Simulation summary

At the r²SCAN+rVV10//rev-vdW-DF2 level, the reaction Ni(tmeda)Cl2(g) + H2O(g) → Ni(s) + tmeda(g) + 1/2 O2(g) + 2 HCl(g) (tmeda: tetramethylethylenediamine) (remark: this method missed its lab check, putting depositions too far uphill) shows a ΔE_elec of reaction of 3.90 eV, a free energy of reaction, ΔGr, at 200 °C and a partial pressure of 1 bar for each gas of 2.47 eV, a free energy of reaction, ΔGr, at 300 °C and a partial pressure of 1 bar for each gas of 2.23 eV and a free energy of reaction, ΔGr, at 400 °C and a partial pressure of 1 bar for each gas of 1.99 eV.